Crystal, Space group, Case, Theory, Remark, Result
monoclinic gallia, -, "Mg-on-Ga substitution neighboring a S-on-O substitution (Mg(Ga)–S(O)), charge 0, spin 1/2, on the O site with 3 Ga at a mean 1.91 Å and the Ga site with 6 O at a mean 2.00 Å, about C1 symmetry, nucleus: S with 2 Ga at 2.21 to 2.33 Å, 1 O at 2.49 Å and 1 Mg at 2.55 Å, part of the defect and with the most spin", PBEsol on HSE06 geometries, this charge is never the stable one, quadrupole coupling eQVzz/h of ³³S -25.3 MHz; net spin on the atom (in its Voronoi cell) 0.525 electrons
w-aluminum nitride, -, "Hf-on-Al substitution neighboring a S-on-N substitution (Hf(Al)–S(N)), charge 0, spin 1, about C3v symmetry, nucleus: S with 3 Al at 2.19 Å and 1 Hf at 2.40 Å, part of the defect, 2.4 Å from the atom with the most spin", HSE06, -, quadrupole coupling eQVzz/h of ³³S 2.62 MHz; field-gradient asymmetry η 0.00; net spin on the atom (in its Voronoi cell) 0.176 electrons; net s spin on the atom (in its PAW sphere) -0.006 electrons; net p spin on the atom (in its PAW sphere) -0.022 electrons; net d spin on the atom (in its PAW sphere) 0.054 electrons
zinc blende gallium(III) arsenide, "F-43m, #216", "O-on-As substitution neighboring a S-on-As substitution (O(As)–S(As)), charge +1, spin 1/2, about Cs symmetry, nucleus: S with 4 Ga at 2.44 to 2.50 Å, part of the defect, 2.5 Å from the atom with the most spin", DD-PBE0 on HSE06 geometries, this charge is never the stable one, quadrupole coupling eQVzz/h of ³³S 2.57 MHz; net spin on the atom (in its Voronoi cell) 0.060 electrons
zinc blende boron nitride, -, "C-on-B substitution neighboring a S-on-N substitution (C(B)–S(N)), charge +1, spin 1/2, about C3v symmetry, nucleus: S with 3 B at 1.77 Å and 1 C at 1.99 Å, part of the defect, 1.99 Å from the atom with the most spin", r²SCAN on HSE06 geometries, -, quadrupole coupling eQVzz/h of ³³S 6.48 MHz; net spin on the atom (in its Voronoi cell) 0.187 electrons
baddeleyite-type hafnium dioxide, -, "S-on-O substitution neighboring the Cu interstitial (S(O)–Cu(i)), charge 0, spin 1/2, on the O site with 3 Hf at a mean 2.08 Å, about C1 symmetry, nucleus: S with 1 Cu at 2.20 Å and 3 Hf at 2.42 to 2.54 Å, part of the defect, 2.2 Å from the atom with the most spin", HSE06, this charge is never the stable one, quadrupole coupling eQVzz/h of ³³S -11.5 MHz; field-gradient asymmetry η 0.32; net spin on the atom (in its Voronoi cell) 0.006 electrons; net p spin on the atom (in its PAW sphere) 0.001 electrons; net d spin on the atom (in its PAW sphere) 0.001 electrons
quartz (silicon dioxide), "P3221, #154", "C-on-O substitution neighboring a S-on-O substitution (C(O)–S(O)), charge +1, spin 1/2, about C1 symmetry, nucleus: S with 1 C at 1.76 Å and 2 Si at 2.18 to 2.27 Å, part of the defect, 1.76 Å from the atom with the most spin", DD-PBE0 on HSE06 geometries, "the sign means little, as η is near 1", quadrupole coupling eQVzz/h of ³³S 24.7 MHz
4H-SiC, P63mc, "Be on Si's site next to S on C's site, 4H polytype, charge +1, spin 1/2, on the hexagonal site of Si and the quasi-cubic site of C, about C1 symmetry, nucleus: S with 1 Be at 2.09 Å and 3 Si at 2.17 to 2.19 Å, part of the defect, 3.08 Å from the atom with the most spin", HSE06, -, quadrupole coupling eQVzz/h of ³³S 9.41 MHz; field-gradient asymmetry η 0.16; net spin on the atom (in its Voronoi cell) 0.025 electrons; net s spin on the atom (in its PAW sphere) 0.001 electrons; net p spin on the atom (in its PAW sphere) 0.018 electrons; net d spin on the atom (in its PAW sphere) 0.001 electrons
diamond cubic Si, Fd-3m, "S on Si's site next to Sn on Si's site, charge +1, spin 1/2, about C3v symmetry, nucleus: S with 3 Si at 2.41 to 2.42 Å and 1 Sn at 2.65 Å, part of the defect, 2.41 Å from the atom with the most spin", r²SCAN on HSE06 geometries, probably depends on the cell's size, quadrupole coupling eQVzz/h of ³³S 7.09 MHz; net spin on the atom (in its Voronoi cell) 0.039 electrons
diamond-cubic germanium, -, "Bi at a substitutional site neighboring S at a substitutional site (Bi(Ge)–S(Ge)), at the measured lattice, charge 0, spin 1/2, about Cs symmetry, nucleus: S with 3 Ge at 2.31 to 2.67 Å, part of the defect, 2.67 Å from the atom with the most spin", HSE06, this charge is never the stable one; sensitive to the k-mesh, quadrupole coupling eQVzz/h of ³³S 22.9 MHz; field-gradient asymmetry η 0.71; net spin on the atom (in its Voronoi cell) 0.128 electrons; net s spin on the atom (in its PAW sphere) 0.018 electrons; net p spin on the atom (in its PAW sphere) 0.065 electrons; net d spin on the atom (in its PAW sphere) 0.005 electrons